Task: estimate the r2SCAN ΔSCF result for Te on O's site in beta-Ga2O3 (C2/m) (charge +2, on the O site with 3 Ga at 1.84 to 1.94 Å, atom: Te with 1 O at 2.04 Å and 4 Ga at 2.53 to 3.11 Å, part of the defect) (remark: such values missed their lab check, which had only other elements).
Answer: Te 3d core-level shift with respect to Te_O in the 0 charge state 2.42 eV, initial-state contribution to the Te 3d core-level shift relative to substitutional Te on the O site in charge state 0 2.31 eV and final-state relaxation contribution to the Te 3d BE shift (reference: Te on the O sublattice at charge 0) 0.11 eV

Q: What does PBEsol ΔSCF on r2SCAN geometries give for an Ag–In defect pair (Ag_{Cd}–In_{Cd}) in zinc-blende cadmium telluride (F-43m) (charge 0, atom: Te with 1 In at 2.80 Å, 1 Ag at 2.82 Å and 2 Cd at 2.85 to 2.86 Å, 2.8 Å from the defect) (remark: such values missed their lab check, which had only other elements)?
A: The Te 3d core-level shift relative to the perfect crystal is 0.11 eV.

Task: estimate the PBEsol ΔSCF on r2SCAN geometries result for a Pt–Te defect pair (Pt_{Si}–Te_{Si}) in diamond cubic silicon (Fd-3m) (charge +2, atom: Te with 3 Si at 2.57 to 2.59 Å and 1 Pt at 2.59 Å, part of the defect) (remark: such values missed their lab check, which had only other elements; one k-point can split like atoms by about 0.3 eV).
Answer: Te 3d core-level shift with respect to Te_Si in the +2 charge state -0.49 eV